Calculated properties

At the HSE06 level, Sn₂PoSe₆ (space group C2/m, monoclinic) shows a computed bandgap in the monolayer limit of 1.47 eV.
According to HSE06, PbO (space group Cmce, orthorhombic) has a computed bandgap in the monolayer limit of 3.48 eV.
According to r2SCAN+rVV10, Sb₄(P₂Se₆)₃ (space group P2₁/c, monoclinic) has a computed bandgap in the monolayer limit of 1.90 eV, a computed smallest direct gap of the isolated layer of 1.91 eV and a computed monolayer bandgap with SOC of 1.86 eV.
According to HSE06, HgAs₂ (space group C2/m, monoclinic) has a computed bandgap in the monolayer limit of 0.53 eV.
At the HSE06 level, Cu3(TeO3)2Br2 (space group C2/m) shows a computed bandgap in the monolayer limit of 3.09 eV.
According to HSE06, TlNpBr₄ (space group C2/c, monoclinic) has a computed bandgap in the monolayer limit of 3.16 eV.
According to r2SCAN+rVV10, TlBr (space group Cmcm) has a computed bandgap in the monolayer limit of 3.46 eV and a computed monolayer bandgap with SOC of 3.15 eV.
According to HSE06, NaBiGeS₃ (space group P2₁/m, monoclinic) has a computed bandgap in the monolayer limit of 2.06 eV.
According to HSE06, Au₂SeBr₃ (space group P1̄, triclinic) has a computed bandgap in the monolayer limit of 1.05 eV.